DFT results

Formula & Space group & Functional & Result \\
\hline
Sn$_{6}$As$_{2}$Te$_{3}$Se & #12 & r2SCAN+rVV10 & stiffness matrix element C$_{46}$ -6.9 GPa \\
Ba$_{3}$SrCa & #63 & DFT (r2SCAN) & stiffness matrix element C$_{44}$ 9.6 GPa; stiffness matrix element C$_{55}$ 1.9 GPa; stiffness matrix element C$_{66}$ 9.1 GPa \\